DFT results

m-hafnium oxide, substitutional F impurity at the O site next to a substitutional Ti impurity at the Hf site, charge 0, spin 1/2, on the O site with 3 Hf at a mean 2.08 Å, about C1 symmetry, nucleus: O with 1 Ti at 2.10 Å and 3 Hf at 2.13 to 2.23 Å, 2.1 Å from the atom with the most spin | DD-PBE0 on HSE06 geometries | a_iso(¹⁷O): 2.55 MHz | anisotropic ¹⁷O hyperfine coupling constant b (A∥ = a + 2b): -2.13 MHz | CQ(¹⁷O): -1.00 MHz | site spin magnetisation (Voronoi-cell integration): 0.015 electrons
rocksalt magnesium oxide, substitutional B impurity at the Mg site next to a substitutional N impurity at the O site, charge -1, spin 1/2, about Cs symmetry, nucleus: O with 5 Mg at 1.95 to 2.05 Å, 2.81 Å from the atom with the most spin | DD-PBE0 on HSE06 geometries (remark: this charge is never the stable one) | a_iso(¹⁷O): -31.6 MHz | anisotropic ¹⁷O hyperfine coupling constant b (A∥ = a + 2b): -4.34 MHz | CQ(¹⁷O): 1.73 MHz | site spin magnetisation (Voronoi-cell integration): 0.036 electrons
rutile SnO2 (P42/mnm), Al on Sn's site next to F on O's site, charge +1, spin 1/2, about Cs symmetry, nucleus: O with 1 Al at 1.93 Å and 2 Sn at 2.09 to 2.11 Å, 2.66 Å from the atom with the most spin, mean of 2 alike | r²SCAN on HSE06 geometries (remark: in a test radical the isotropic part was over 25% off the all-electron value) | a_iso(¹⁷O): -11.6 MHz | anisotropic ¹⁷O hyperfine coupling constant b (A∥ = a + 2b): -13.5 MHz
cubic Y2O3 (Ia-3), Ge on Y's site next to interstitial O, charge 0, spin 1/2, on the Y site with 6 O at a mean 2.28 Å, about C1 symmetry, nucleus: O with 3 Y at 2.17 to 2.44 Å and 1 O at 2.19 Å, part of the defect and with the most spin | PBEsol on HSE06 geometries (remark: this charge is never the stable one) | a_iso(¹⁷O): -27.0 MHz | anisotropic ¹⁷O hyperfine coupling constant b (A∥ = a + 2b): -98.0 MHz | CQ(¹⁷O): -9.57 MHz | site spin magnetisation (Voronoi-cell integration): 0.630 electrons